CH3C(CH)CHC(CH3)CH2O* + O* → CH3C(C)CHC(CH3)CH2O* + OH* step on the (10-11) surface of Ru by rev-vdW-DF2 -> C–H distance in the transition state, breaking bond 1.37 Å, TS H···O distance (bond formation) 1.34 Å, abs(ν_imag) at the TS, rigid slab 1560 cm-1, net atomic Bader charges summed over the adsorbate in the transition state -1.73 e, ΔE_ZPE‡ for the forward reaction -0.15 eV
fragmentation of surface-bound Mo(NH2)(OH) into surface-bound Mo(NH2) and OH on the (001) face of beta-Mo2N terminated by molybdenum and nitrogen by optB88-vdW//rev-vdW-DF2 (remark: the same calculation in rev-vdW-DF2 missed its lab check; the program warned about an electronic state) -> activation energy from the adsorbed reactant 1.52 eV
HF-promoted aqueous hydrolysis of the Si–H bond in a SiH(SiH3)2-H cluster representing silicon, 3 further explicit waters, etchant at 1 mol/L, an alternative to the lowest path found, direct path with no adduct by PBE0-D3(BJ)/SMD//B3LYP-D4 (remark: this method missed its lab check) -> activation free energy at 25 °C (largest rise from the reactants or any earlier minimum) 129.0 kJ mol⁻¹
Ta3Be2 (P4/mbm, No. 127) by LAK (remark: not checked against measurements) -> product of bulk resistivity and electron mean free path for current along a, with constant mean free path 12.0 ×10⁻¹⁶ Ω m², resistivity–mean free path product for transport along c, constant-λ approximation 6.66 ×10⁻¹⁶ Ω m², orientation-averaged ρ₀λ figure of merit in the constant-mean-free-path approximation 9.48 ×10⁻¹⁶ Ω m²
α-gallium(III) nitride, substitutional osmium impurity at the gallium site, net spin 0 μB at charge +1 and 1 μB at charge 0 by DD-r²SCAN (remark: such values missed their lab check) -> Franck–Condon shift dFC in charge state +1, from the geometry of charge state 0 0.70 eV, Huang–Rhys factor S for relaxation in charge state +1 from the geometry of charge state 0 20, effective mode energy in charge state +1, one-dimensional +1/0 configuration coordinate 30 meV, Franck–Condon shift dFC in charge state 0, from the geometry of charge state +1 0.63 eV, Huang–Rhys factor S for relaxation in charge state 0 from the geometry of charge state +1 18, effective mode energy in charge state 0, one-dimensional +1/0 configuration coordinate 29 meV
gaseous AlH2(dmap), 10 Pa in 100 Pa of N2, dmap: 1-dimethylamino-2-propoxide by unimolecular rate theory on ωB97M(2)//PBE0-D3(BJ) (remark: the same calculation in ωB97M-V missed its lab check on main-group rates) -> log10 of the total first-order rate constant for one-step unimolecular decomposition, in s⁻¹, at 100 °C -20.3, log10 of the total first-order rate constant for one-step unimolecular decomposition, in s⁻¹, at 200 °C -13.2, log10 of the total first-order rate constant for one-step unimolecular decomposition, in s⁻¹, at 300 °C -8.5, log10 of the total first-order rate constant for one-step unimolecular decomposition, in s⁻¹, at 400 °C -5.1, temperature giving a total first-order rate constant of 0.01 s⁻¹ for one-step unimolecular decomposition 520 °C
amorphous HfO2 with 6.7 F per nm², reaction Hf(Me2amd)2* + 2 F* → Hf vacancy + HfF2(Me2amd)2(g) (Me2amd = N,N'-dimethylacetamidinate) at a top Hf atom (originally bonded to 5 F and 1 O), 1.19 nm² cell by r²SCAN+rVV10 (remark: not checked against measurements; a state may be metastable; crowded by its periodic images; one patch of a glass that a learned potential made; the surface is metastable, as it has a lower form) -> etch product desorption energy 4.65 eV
clean Rh(111) surface, surface Rh atom (bonded to 9 Rh, and to N of the adsorbate; 0.3 Å above the adsorbate-free surface's top heavy atom; one of 3 alike) beside intact adsorbed ZrCp(NMe2)3, coverage 1.01 per nm² by r²SCAN+rVV10 -> smallest bonded Rh–Rh distance 2.67 Å, largest bonded Rh–Rh distance 2.84 Å, surface–adsorbate Rh–N bond length 2.14 Å
O vacancy with added 2 H near the interface of nitrided SiO2 on the polar faces of 4H-SiC, 0.9 Å into the amorphous SiO2 from interface 1, the Si face, (0001), of 4H-SiC against nitrided SiO2 by TASK (remark: one site in one model; one charge is only metastable; the same calculation in HSE06 missed its lab check) -> Et − Ev (+1/0), 4H-SiC -0.95 eV
PH2(tBu) adsorbed on hydroxylated α-Al2O3(0001), with 15.3 bridging OH per nm², coverage 0.73 per nm², intact by rev-vdW-DF2//r²SCAN+rVV10 (remark: not checked against measurements) -> adsorption energy, negative when adsorption is favourable -0.48 eV
Si-doped ZnO (P63mc, 6.25% of Zn sites substituted, 2.6×10²¹ cm⁻³), periodic array of neutral dopants, at the undoped r2SCAN lattice by r2SCAN meta-GGA (remark: the same calculation in HSE06 missed its lab check) -> spin-orbit correction to the optical effective mass m*_opt in a rigid-band model of the pristine host at equal electron density 0.0 %
Ta on Zr's site beside an adatom of H in free-standing monolayer 1T-ZrS2 by r²SCAN+rVV10 (remark: a lower bound, as the guest's own compounds aren't counted; not checked against measurements) -> neutral defect formation energy under Zr-rich conditions (Ta referenced to bcc Ta, H to H2 gas) 2.91 eV, neutral defect formation energy under S-rich conditions (Ta referenced to bcc Ta, H to H2 gas) -2.28 eV
gas-phase ion-pair dissociation e⁻ + SnH2(C2H4) → SnH(C2H4)⁺ + H⁻ + e⁻ by CCSD(T)//ωB97X-D3(BJ) (remark: not checked against measurements) -> minimum energy thermochemically required for the reaction at 0 K 8.49 eV
wurtzite Al0.67Sc0.33N with Ca on 4.17% of the cation sites and O on 4.17% of the anion sites, stress-free, one quasi-random Al30Sc16Ca2N46O2 cell, single domain by HSE06 hybrid DFT (remark: the same calculation in r2SCAN+rVV10 missed its lab check) -> d33 32.3 pm/V, d31 -11.2 pm/V, d15 -2.1 pm/V, film piezoelectric modulus d33,f under substrate clamping, along c 16.11 pm/V
amorphous gallium-zinc oxide (1:1 Ga:Zn), Ga atom (bonded to 4 O; 3.57 Å from the defect) at an O vacancy holding one H (charge +1; as H on metal; the missing O was bonded to 2 Ga and 2 Zn; nearest metals Zn at 1.8 Å, Zn at 2.0 Å, Ga at 2.5 Å, Zn at 3.0 Å and Ga at 3.0 Å) by LAK on r²SCAN geometries (remark: such values missed their lab check; a learned potential made the glass) -> NQCC C_Q for Ga-71 -13.1 MHz
HCl adsorption on Ru/Si-terminated CsCl-type RuSi(110) by r²SCAN+rVV10//rev-vdW-DF2 (remark: the same calculation in rev-vdW-DF2 missed its lab check on binding energies) -> G_ads (harmonic), 10 Pa, 200 °C 0.66 eV, G_ads (harmonic), 10 Pa, 300 °C 0.85 eV, G_ads (harmonic), 10 Pa, 400 °C 1.05 eV
the gas-phase reaction Cu(nacnac)(vtms) → Cu(nacnac) + SiMe3(vinyl), nacnac: N,N'-dimethyl-2,4-pentanediiminato, vtms: vinyltrimethylsilane by a collision-limit estimate on ωB97M(2)//PBE0-D3(BJ) (remark: not checked against measurements) -> log10 of an upper bound on the high-pressure rate constant in s⁻¹ at 200 °C 2.8, log10 of an upper bound on the high-pressure rate constant in s⁻¹ at 300 °C 5.8, log10 of an upper bound on the high-pressure rate constant in s⁻¹ at 400 °C 7.9
Sc2Au2Sn (P4/mbm, No. 127), r2SCAN structure by HSE06 + Boltzmann transport with a constant mean free path (remark: not checked against measurements) -> transverse Lorentz-force magnetoresistance Δρ/ρ (mean over three axes, B × MFP = 100 T nm) 1.4 %, transverse Lorentz-force magnetoresistance Δρ/ρ (mean over three axes, B × MFP = 1000 T nm) 43 %, longitudinal orbital MR (three-axis average, field × mean free path = 100 T nm) 0.67 %, longitudinal orbital MR (three-axis average, field × mean free path = 1000 T nm) 12 %
amorphous form of InGaZnO4, O atom (bonded to 2 In and 1 Ga; 3.19 Å from the defect) at an O vacancy holding one H (charge -1; as H on metal; the missing O was bonded to 1 In, 2 Ga and 1 Zn; nearest metals Ga at 1.8 Å, Ga at 2.1 Å, In at 2.3 Å, Zn at 2.4 Å and In at 3.7 Å) by HSE06 on r²SCAN geometries (remark: such values missed their lab check; a learned potential made the glass; metals trap two of the electrons, and in HSE06 such forms are almost never as stable as charge +1) -> C_Q (e²qQ/h) of ¹⁷O 4.71 MHz
gas-phase reaction Ta(NMe2)5 + HF → TaF(NMe2)4 + HNMe2 by transition-state theory on ωB97M(2)//PBE0-D3(BJ) (remark: not checked against measurements; the reactants first form a complex; the barrier from the reactants' complex may be much higher) -> decadic logarithm of the rate per molecule (s⁻¹) at T = 200 °C with 100 Pa of the co-reactant 6.7, decadic logarithm of the rate per molecule (s⁻¹) at T = 300 °C with 100 Pa of the co-reactant 6.0, decadic logarithm of the rate per molecule (s⁻¹) at T = 400 °C with 100 Pa of the co-reactant 5.5
amorphous SiOₓ (x = 1.5) containing one interstitial Ga atom, mean over cells' lowest sites by PBEsol on r²SCAN geometries (remark: not checked against measurements; the glass is a bond-switching model; charge or spin leaves the guest in some cells; a charge between them is left out, as it didn't stay on the guest; inside a band) -> transition level (3+/1+) above Ev -1.09 eV
perovskite (BaTiO3)_8 cell with 1 O missing and Ba occupying 1 of the Ti positions, lowest arrangement found, stress-free by DFT (PBEsol) (remark: not checked against measurements) -> energy relative to 0.875 perovskite BaTiO3 + 0.25 rock-salt BaO 225.8 meV per formula unit
sinoite (disilicon dinitride oxide), substitutional fluorine impurity at the nitrogen site by r2SCAN meta-GGA -> nearest-neighbour F–Si distance, charge state -2 1.93 Å, off-center displacement of F (charge state -2) 1.93 Å
NiAl(110) (clean surface), S atom (in OS; bonded to O, and to Ni and Al of the surface) of reacted SOCl2 (split into OS (on Al and Ni) and 2 × Cl (on Al and Ni)), coverage 1.08 per nm² by r²SCAN on r²SCAN+rVV10 geometries (remark: other products may be lower) -> Bader charge on S in the ground state 0.00 e, Bader charge on core-ionised S, counting the hole's positive charge -0.03 e, increase in the adsorbate's Bader electron population with the core hole (an overestimate of the charge transfer) 0.77
[TiO(C2H4O2)(H2O)4]²⁺(aq), octahedral, singlet, ligand bound by 1 carboxyl O, protonated at carboxyl O; ligand, in any protonation state: acetate by ωB97M-V/SMD//B3LYP-D4 with 12 explicit outer waters -> Σq_IAO(outer H2O) 0.69 e
polar Pca2₁ phase of HfO2 with 12.5 cat.% In and 12.5 cat.% Ta, stress-free, one quasi-random Hf24In4Ta4O64 cell, uniform polarization reversal with the polar and spacer layers swapping roles by r2SCAN meta-GGA (remark: not checked against measurements) -> ferroelectric switching energy barrier 34.9 meV per formula unit, energy difference between the reversed and initial states at fixed dopant positions 0.1 meV per formula unit, ferroelectric polarization Ps along c, half of the total reversal 2P_s 50.9 μC/cm2
the reaction SiClCH3* → SiCH3* + Cl* on Ni/Si-terminated NiSi(111) by RPBE//rev-vdW-DF2 -> activation energy from the adsorbed reactant 0.45 eV
pair of bare Co(0001) and, as its reference, amorphous SiO2 with 4.1 OH/nm², initial uptake of tricarbonyl(trimethylenemethane)ruthenium after the inhibitor 3-hexyne (100 Pa; a full layer wherever it stays), precursor at 10 Pa by transition-state theory on rev-vdW-DF2//r²SCAN+rVV10 (no better than guessing on published processes) (remark: this method missed its lab check on sticking probabilities; first steps on ideal surfaces, not a film's selectivity; one patch of a glass that a learned potential made; the limits are for a further step that takes 1 s or no time; the reference surface relaxed to a lower form; the slab has a lower form; this approach missed its lab check on selectivity; uptake on Co(0001) is rough) -> lower bound on the uptake rate on Co(0001) relative to that on SiO2 at 250 °C, as log10 -18.6, lower bound on the uptake rate on Co(0001) relative to that on SiO2 at 350 °C, as log10 -15.7, upper bound of log_10(r_Co(0001)/r_SiO2), r = uptake rate, at 250 °C -16.2, upper bound of log_10(r_Co(0001)/r_SiO2), r = uptake rate, at 350 °C -11.7
c-boron monoarsenide, substitutional tantalum impurity at the boron site by HSE06 hybrid DFT -> nearest-neighbour Ta–B distance, charge state -1 2.12 Å, off-center displacement of Ta (charge state -1) 2.03 Å, nearest-neighbour Ta–B distance, charge state -2 2.13 Å, off-center displacement of Ta (charge state -2) 2.09 Å
cubic Y2O3 (Ia-3), Si on Y's site next to a vacancy of Y, charge -2, C1 symmetry, local vibrational mode: the 2nd highest of 4, mainly a stretch of O-Si by r2SCAN meta-GGA (remark: its lab check passed, but had no case like this) -> harmonic wavenumber 775 cm-1, harmonic wavenumber for ²⁸Si → ³⁰Si isotopic substitution at the Si atom of the defect 767 cm-1, harmonic LVM frequency with one ¹⁶O located 1.69 Å from the defect Si replaced by ¹⁸O 758 cm-1
wurtzite GaN with Mg on 12.5% of the cation sites and compensating vacancies on 4.17% of the N sites, stress-free, one quasi-random Ga42Mg6N46 cell, lowest unconstrained path found for polarization reversal in 48 formula units by HSE06 on r²SCAN+rVV10 geometries -> computed Eg (at the transition state) 1.49 eV
the gas-phase ion-pair formation e⁻ + PtMe2(cod) → PtMe2⁻ + cod⁺ + e⁻, cod: 1,5-cyclooctadiene by B2GP-PLYP-D3(BJ)//ωB97X-D3(BJ) (remark: not checked against measurements) -> minimum energy thermochemically required for the reaction at 0 K 10.43 eV